{"formula": "Al4FeRu3", "sg": "No. 123", "xc": "r2SCAN", "remark": "without LO-TO splitting", "top optical phonon [cm-1]": 376}
{"formula": "Al8Cu3Hg", "sg": "No. 221", "xc": "HSE06", "shear modulus (Hill average) [GPa]": 37.25, "Young's modulus (Hill average) [GPa]": 98.46, "Poisson's ratio (Hill average)": 0.322, "longitudinal speed of sound in a polycrystal [km/s]": 5.343, "transverse speed of sound in a polycrystal [km/s]": 2.740, "elastic Debye temperature [K]": 355.8}
{"formula": "BiHf2SbTi2", "sg": "No. 107", "xc": "OFR2", "calculated band gap [eV]": 0.0}
{"formula": "chalcopyrite CdP2Si", "case": "uniaxially strained by +3.6% along [110]", "xc": "LDA", "volume [Å³/atom]": 21}
{"formula": "MgCd3O4", "sg": "Pmmm", "xc": "LDA", "remark": "doubtful: it includes the strain energy of another functional's geometry", "energy of formation [eV/atom]": -1.8}
{"formula": "Ni2Sc3Zn", "sg": "No. 123", "xc": "optB88-vdW", "energy of formation [eV/atom]": -0.5}
{"formula": "CaMgSi", "sg": "F-43m", "xc": "PBEsol+D3", "bulk modulus [GPa]": 48}
{"formula": "Hf2NbSe2Te4", "sg": "No. 156", "case": "uniaxially strained by +0.5% along [11-20]", "xc": "r2SCAN+D3(BJ)", "density of states within about 0.2 eV of the Fermi level [states/eV per atom]": 0.372, "energy relative to the unstrained cell [meV/atom]": 0.162, "uniaxial stress, positive in tension [GPa]": 0.397}
{"formula": "Sc2HfO", "sg": "P63/mmc", "xc": "HSE06", "energy of formation [eV/atom]": -1.5}
{"formula": "GeSe4Sn", "sg": "No. 5", "case": "uniaxially strained by -2% along [100]", "xc": "PET-OMat-S (machine-learned potential)", "remark": "without LO-TO splitting", "top optical phonon [cm-1]": 270}
{"formula": "FeRh2In", "sg": "R-3m", "case": "+2% biaxial strain in the (0001) plane", "xc": "LDA", "remark": "not the ground state", "calculated band gap [eV]": 0.0}
{"formula": "In3B2P2As3", "sg": "R3m", "xc": "MACE-MPA-0 (machine-learned potential)", "bulk modulus [GPa]": 68}